crystal & space group & case & theory & remark & result & measured \\
\hline
Ca$_4$MgNi$_3$Si$_8$O$_{24}$ & C2 & - & r²SCAN+U and HSE06 & - & highest polar longitudinal frequency 1131 cm-1 & - \\
Rb2TlBi & P21/m & - & r²SCAN+rVV10 & - & highest phonon frequency 104 cm-1; highest longitudinal phonon frequency at gamma 103 cm-1; mean phonon frequency 60 cm-1; Debye temperature of the mean phonon frequency 114 K; widest phonon gap 0 cm-1; zero point energy 11.1 meV/atom & - \\
ZnAl2GeN4 & I-42m & at 300 K & r²SCAN & - & lattice thermal conductivity (a) 82 W/(m K); lattice thermal conductivity (b) 82 W/(m K); lattice thermal conductivity (c) 74 W/(m K) & - \\
PbFe3(PO4)(SO4)(OH)6 & R3m & - & r²SCAN+U and HSE06 & - & electronic permittivity 3.51; ionic permittivity 21.8; refractive index 1.87; birefringence 0.011; reflectance below the gap 0.092; electronic polarisability 28.2 Å³ per formula unit & refractive index 1.93 (corkite, at 589 nm, in the basal plane) \\
Hf$_2$Ni$_2$AlSb & I$\bar{4}$2d & - & r²SCAN & - & largest shear thickness coupling k2 0.3 %; largest clamped film e31f 0.26 C/m²; largest harvesting figure 0.32 GPa & - \\
MnInCr$_4$Se$_8$ & F$\bar{4}$3m & T/K = 300 & r²SCAN & - & cubic forces at classical thermal displacements percent of harmonic 19; four phonon percent of heat carrying phonons scattering 5; tunnelling percent of conductivity 3 & - \\
Fe3(PO4)2·8H2O & C2/m & - & r²SCAN+U+rVV10 & - & isochoric specific heat at 298 K 0.953 J/(g K) & - \\
In3AsTeSe2 & Cm & - & r²SCAN+SOC & The undoped crystal's own electrons and holes change the coefficient by 10 μV/K or more up to 10¹⁹ per cm³ at 900 K, and the second set's often at heavier doping and lower temperature too. Those values hang on the gap, and on giving electrons and holes the same relaxation time. r2SCAN usually makes a gap too narrow. HSE06 gives these bands a gap of 1.10 eV & undoped Seebeck coefficient (best conducting, 600 K) -238 μV/K; undoped Seebeck coefficient (best conducting, 900 K) -164 μV/K; undoped Seebeck coefficient (second, 600 K) -555 μV/K; undoped Seebeck coefficient (second, 900 K) -393 μV/K; undoped Seebeck coefficient (third, 600 K) -592 μV/K; undoped Seebeck coefficient (third, 900 K) -408 μV/K & - \\